crystal & space group & method & electronic DOS at the Fermi energy [per eV per atom] \\
\hline
MnCoGa$_2$ & I4/mmm, No. 139 & r2SCAN & 0.28 \\
Y2AlSiC & P21/m & r2SCAN & 0.34 \\
Ca2AgAu6 & P-3m1 & r2SCAN & 0.46 \\
CrPtB & Cmcm, No. 63 & r2SCAN & 0.42 \\
Ca2Pd5Ga2Al & P4/mbm & r2SCAN & 0.31 \\
RuPdGa2 & Fm-3m & r2SCAN & 0.41 \\
BaMg$_2$In$_4$Al & R$\bar{3}$m, No. 166 & r2SCAN & 0.39 \\
La2RuIr3Sb4 & P-4m2 & r2SCAN & 0.54 \\
Mn$_5$Ga$_2$Al & I4/mmm, No. 139 & r2SCAN & 0.49 \\
Sr$_2$PdAs$_3$ & Fmmm, No. 69 & r2SCAN+rVV10 & 0.41 \\
Hf$_3$SiC & Cmcm, No. 63 & r2SCAN & 0.47 \\
V$_2$MnFe & Fm$\bar{3}$m, No. 225 & r2SCAN & 0.40 \\
Mg$_4$ZrRh$_5$ & P4/mmm, No. 123 & r2SCAN & 0.39 \\
Zr$_4$BS$_3$ & Cmmm, No. 65 & r2SCAN & 0.38 \\
ZrPtAgIn & F$\bar{4}$3m, No. 216 & r2SCAN & 0.33 \\
Y2NiRh & P4/mmm & r2SCAN & 0.56 \\